First-principles data

fluorinated bixbyite In2O3(111), F areal density 3.4 × 10¹⁴ cm⁻², ligand transfer F* + Al(CH3)3 → CH3* + AlF(CH3)2, which hands CH3 to a top In atom (originally bonded to 3 O and 3 F; already with 2 CH3 in place of as many F; already 2.7 Å from its original site), A = 1.78 nm² per surface cell by RPBE//r²SCAN+rVV10 (remark: r2SCAN+rVV10 missed its lab check on barriers; a higher saddle may lie on the way; the reagent may bind far more strongly at the surface's O) → activation energy from the adsorbed state 0.26 eV
fluorine-passivated Si(100)-2×1 surface with one fluorine atom on each dimer atom, etch step (*Si)2SiF2 + Cl2(g) → (*Si)SiClF2 + *SiCl (Cl2 breaking the Si-Si back bond; once the site has reacted with 1 F2), 1.18 nm² slab model by HSE06-D3(BJ)//r²SCAN+rVV10 with a ωB97M-V cluster correction (remark: r2SCAN+rVV10 missed its lab check on barriers; a lower path may exist; for an etchant aimed at that atom, though a free one may go elsewhere) → activation energy from the adsorbed state 1.31 eV, ΔE‡ measured from the separated reactants 1.09 eV, largest energy rise from any state to a later one on the reaction profile (overall barrier) 1.31 eV
clean AlN(10-10) surface, reaction Ga(C2H5)3(g) → Ga(C2H5)2* + C2H5* (dissociative adsorption; Ga(C2H5)2 goes to the N atom and C2H5 to the Al atom) at two top atoms that face each other across a trough (bare Al and bare N), lateral cell area of 1.23 nm² by RPBE//r²SCAN+rVV10 (remark: r2SCAN+rVV10 missed its lab check on barriers; a higher saddle may lie on the way) → activation energy from the adsorbed state 0.18 eV, apparent barrier referenced to separated reactants -0.34 eV, E_a,rev 0.36 eV
β-Si3N4(0001) with respective NH2 and NH surface densities of 6.0 and 6.0 nm⁻², reaction N-H* + AlMe2Cl → N-AlMe2* + HCl (first ligand exchange), lateral cell size 1.50 nm² by RPBE//r²SCAN+rVV10 (remark: r2SCAN+rVV10 missed its lab check on barriers; the saddle may be that of another motion) → activation energy from the adsorbed state 1.68 eV, E(TS) − E(separated reactants) 0.88 eV, reverse activation energy from an intermediate 0.17 eV, overall E_a (max. rise from any state to a later state, incl. desorption) 1.68 eV
OH-terminated amorphous SiO2 (4.1 OH nm⁻²), reaction O-H* + O-Al(OMe)2* → (O)2Al(OMe)* + MeOH (later ligand exchange; following O-H* + Al(OMe)3 → O-Al(OMe)2* + MeOH; the grafted Al is bonded to one O and one OH of the surface), lateral cell size 1.45 nm² by HSE06-D3(BJ)//r²SCAN+rVV10 with a CCSD(T) cluster correction (remark: r2SCAN+rVV10 missed its lab check on barriers; one patch of a glass that a learned potential made) → barrier height ΔE‡ 0.23 eV, reverse barrier from the adsorbed products 0.37 eV, overall E_a (max. rise from any state to a later state, incl. desorption) 1.70 eV
otherwise clean Si0.5Ge0.5(001)-(2×1) strained to the Si lattice constant (−2.0%), reaction SiH2CH3* → SiH2* + CH3* (decomposition of an adsorbed fragment; the group's CH3 moves to a surface Si atom that is two bonds from its site, and its Si atom bonds to a surface Ge atom that is two bonds from its site) at the two atoms of one dimer (Si-SiH2CH3 and Si-H), lateral cell area of 2.36 nm² by HSE06-D3(BJ)//r²SCAN+rVV10 (remark: r2SCAN+rVV10 missed its lab check on barriers; a lower path may exist; a state with two lone dangling bonds may have a lower, spin-polarized form; may be too high, as neighbouring dimers tilt alike at a saddle; one random arrangement of the alloy; the reference surface relaxed to a lower form) → forward reaction barrier, E_a,fwd 1.30 eV, E_a,rev 1.28 eV
bare Co(0001), reaction TiCl2* → TiCl* + Cl* (further dissociation; following TiCl4 → TiCl3* + Cl* and then TiCl3* → TiCl2* + Cl*; the grafted Ti is bonded to four Co of the surface), 0.84 nm² cell by r²SCAN+rVV10 (remark: not checked against measurements) → forward reaction barrier, E_a,fwd 0.66 eV, E_a,rev 0.04 eV
bromine-passivated Ge(100)-2×1 surface with one bromine atom on each dimer atom, etch step (*Ge)GeBr3 + HBr(g) → *GeH + GeBr4(g) (HBr breaking the last Ge-Ge back bond; once the site has reacted with 2 Br2), 1.28 nm² slab model by r²SCAN+rVV10 (remark: this method missed its lab check on barriers; a barrierless path may exist; a higher saddle may lie on the way; includes the strain of a crowded layer; other bonds change too; the saddle covers only a later part of the step) → energy barrier measured from the path's initial state 0.75 eV, ΔE‡ measured from the separated reactants -0.40 eV
pristine W(110) surface, reaction ZnEt* → Zn* + Et* (further dissociation; following ZnEt2 → ZnEt* + Et*; the grafted Zn is bonded to three W of the surface), lateral cell area of 1.13 nm² by r²SCAN+rVV10 (remark: not checked against measurements; the saddle may be that of another motion) → forward reaction barrier, E_a,fwd 0.28 eV, E_a,rev 0.30 eV
clean rutile GeO2(110) surface, etch step *GeBr2 + HBr(g) → *GeBr2-Br + H (on 1 O) (HBr splitting its H-Br bond; once the site has reacted with 2 HBr), 1.07 nm² slab model by r²SCAN+rVV10 (remark: not checked against measurements; sensitive to the slab's thickness) → activation energy from the adsorbed state 1.08 eV, ΔE‡ measured from the separated reactants 0.55 eV, largest energy rise from any state to a later one on the reaction profile (overall barrier) 1.08 eV
fluorinated monoclinic ZrO2(-111) surface at a F coverage of 18.0 nm⁻², ligand transfer F* + Zn(C2H5)2 → C2H5* + ZnF(C2H5), which hands C2H5 to a top Zr atom (originally bonded to 5 F and 3 O), A = 1.33 nm² per surface cell by rev-vdW-DF2//r²SCAN+rVV10 (remark: r2SCAN+rVV10 missed its lab check on barriers; the starting site has a lower form; the surface is metastable, as it has a lower form) → activation energy from the adsorbed state 0.88 eV, energy of the TS referenced to the separated reactants 0.48 eV, reverse barrier from the adsorbed products 0.25 eV, overall activation barrier including product desorption (maximum energy increase from any state to a subsequent one) 1.39 eV
clean (10-10) facet of GaN, etch step *NH2 + *NH → *N + NH3(g) (NH3 forming from NH2 and a neighbouring NH; once the site has reacted with 3 HBr), 0.99 nm² slab model by r²SCAN+rVV10 (remark: not checked against measurements; the initial surface may have a lower form) → kinetic barrier 3.24 eV, reverse barrier from the adsorbed products 0.62 eV
hydroxylated rutile SnO2(110), with 4.7 terminal OH and 4.7 bridging OH per nm², etch step *Sn + *OH + HF(g) + HF(g) → *Sn-F + HF(g) + H2O(g) (HF turning OH into H2O, with a second HF as the proton's relay), 1.29 nm² slab model by RPBE//r²SCAN+rVV10 (remark: not checked against measurements; sensitive to the slab's thickness) → activation energy from the adsorbed state 1.10 eV, ΔE‡ measured from the separated reactants 0.47 eV, reverse barrier from the adsorbed products 1.30 eV, overall E_a (max. rise from any state to a later one, incl. desorption) 1.10 eV
hydroxyl-covered (0001) face of hexagonal La2O3 with an areal density of 10.0 OH nm⁻², reaction O-La(C5H5)2* + H2O → O-La(C5H5)(OH)* + CpH (co-reactant's ligand exchange; following O-H* + LaCp3 → O-La(C5H5)2* + CpH; the grafted La is bonded to one O and two OH of the surface), lateral cell area of 1.20 nm² by HSE06-D3(BJ)//r²SCAN+rVV10 (remark: r2SCAN+rVV10 missed its lab check on barriers; the barrier may be largely the molecule's release from another site; the reference surface relaxed to a lower form; the surface rearranged as it relaxed) → activation energy from the adsorbed state 0.98 eV, apparent barrier referenced to separated reactants 0.05 eV, reverse barrier from the adsorbed products 0.38 eV, effective energy barrier including the desorption step (largest climb from any state to any later state) 1.26 eV